First-principles data

Within HSE06 with spin-orbit coupling, Na2LiSb (space group #216) is found to have a minimum direct gap minus fundamental gap from HSE06 with spin-orbit coupling of 0.42 eV and a HSE06 band gap reduction due to spin-orbit coupling of 0.21 eV.

Bi2PtO4 (space group P4/ncc) was studied in HSE06 with spin-orbit coupling, where its minimum direct gap minus fundamental gap from HSE06 with spin-orbit coupling equals 0.20 eV and its HSE06 band gap reduction due to spin-orbit coupling equals 0.06 eV.

Within HSE06 with spin-orbit coupling, TlBiS2 (space group C2/m) is found to have a minimum direct gap minus fundamental gap from HSE06 with spin-orbit coupling of 0.02 eV and a HSE06 band gap reduction due to spin-orbit coupling of 0.42 eV.

KBiTe2 (space group #166) was studied in HSE06 with spin-orbit coupling, where its minimum direct gap minus fundamental gap from HSE06 with spin-orbit coupling equals 0.10 eV and its HSE06 band gap reduction due to spin-orbit coupling equals 0.84 eV.

Within HSE06 with spin-orbit coupling, Al5C3N (space group #194) is found to have a minimum direct gap minus fundamental gap from HSE06 with spin-orbit coupling of 0.77 eV and a HSE06 band gap reduction due to spin-orbit coupling of 0.00 eV.

Within HSE06 with spin-orbit coupling, GaAl5Sb2As4 (space group #115) is found to have a minimum direct gap minus fundamental gap from HSE06 with spin-orbit coupling of 0.02 eV and a HSE06 band gap reduction due to spin-orbit coupling of 0.20 eV.

Bi2S3 (space group Fddd) was studied in HSE06 with spin-orbit coupling, where its minimum direct gap minus fundamental gap from HSE06 with spin-orbit coupling equals 0.11 eV and its HSE06 band gap reduction due to spin-orbit coupling equals 0.51 eV.

Within HSE06 with spin-orbit coupling, Zn2AuAlTe4 (space group #121) is found to have a minimum direct gap minus fundamental gap from HSE06 with spin-orbit coupling of 0.00 eV and a HSE06 band gap reduction due to spin-orbit coupling of 0.24 eV.

Within HSE06 with spin-orbit coupling, tin(II) sulfide (space group #198) is found to have a minimum direct gap minus fundamental gap from HSE06 with spin-orbit coupling of 0.05 eV and a HSE06 band gap reduction due to spin-orbit coupling of 0.04 eV.

Be2GeSiAs4 (space group #4) was studied in HSE06 with spin-orbit coupling, where its minimum direct gap minus fundamental gap from HSE06 with spin-orbit coupling equals 0.31 eV and its HSE06 band gap reduction due to spin-orbit coupling equals 0.11 eV.

Within HSE06 with spin-orbit coupling, Bi2MgTe4 (space group Fd-3m) is found to have a minimum direct gap minus fundamental gap from HSE06 with spin-orbit coupling of 0.24 eV and a HSE06 band gap reduction due to spin-orbit coupling of 0.54 eV.

Within HSE06 with spin-orbit coupling, MgSn2O3 (space group Pnma) is found to have a minimum direct gap minus fundamental gap from HSE06 with spin-orbit coupling of 0.41 eV and a HSE06 band gap reduction due to spin-orbit coupling of 0.02 eV.

NaBiTeSe (space group R3m) was studied in HSE06 with spin-orbit coupling, where its minimum direct gap minus fundamental gap from HSE06 with spin-orbit coupling equals 0.10 eV and its HSE06 band gap reduction due to spin-orbit coupling equals 0.80 eV.

Within HSE06 with spin-orbit coupling, cuprous sulfide (space group #96) is found to have a minimum direct gap minus fundamental gap from HSE06 with spin-orbit coupling of 0.15 eV and a HSE06 band gap reduction due to spin-orbit coupling of 0.01 eV.

MgSiSb2 (space group #122) was studied in HSE06 with spin-orbit coupling, where its minimum direct gap minus fundamental gap from HSE06 with spin-orbit coupling equals 0.01 eV and its HSE06 band gap reduction due to spin-orbit coupling equals 0.16 eV.

PdZr2S4 (space group #12) was studied in HSE06 with spin-orbit coupling, where its minimum direct gap minus fundamental gap from HSE06 with spin-orbit coupling equals 0.00 eV and its HSE06 band gap reduction due to spin-orbit coupling equals 0.01 eV.